Simulation summary

When HfV2N (P4/nmm) is calculated with r2SCAN, the average volume per atom is 12.7 Å³/atom.
When ordered In$_{0.4}$Al$_{0.6}$P$_{0.8}$Sb$_{0.2}$ (Imm2, no. 44) is calculated with PBEsol, the average volume per atom is 23.9 Å³/atom.
We ran r2SCAN on MnGe$_{3}$Te$_{4}$ (R-3m, no. 166) and found that its average volume per atom is 26.2 Å³/atom.
When InGa$_{2}$Al$_{3}$Sb$_{6}$ (R3, no. 146) is calculated with MS1, the average volume per atom is 30.3 Å³/atom.